Simulation summary

HSE06 hybrid DFT predicts that a (111)-oriented surface of TaLaBa2O6 [P21/c] (2 O termination above 2 O and O, from the bulk band edges) has a valence band maximum below the vacuum level of 6.28 eV.
r2SCAN with HSE06 band edges predicts that Zr vacancy in HfZrO4 [Cmmm] (in the growth that favours it most) has a formation energy for EF in the middle of the band gap of 2.47 eV.
DD-RSH-CAM gives substitutional nitrogen on the oxygen site in double perovskite NbDySr2O6 (atomic position 4e: 0.35, 0.23, 0.05) (remark: 4f levels left out) a transition level ε(3+/2+) measured from the VBM of 2.23 eV and a transition level ε(3+/2+) measured down from the CBM of 3.93 eV.
HSE06 hybrid DFT predicts that interstitial hydrogen in ordered Hg0.5Zn0.5Te [P-4m2] has a transition level ε(1+/0) measured from the VBM of 0.97 eV and a transition level ε(1+/0) measured down from the CBM of 0.00 eV.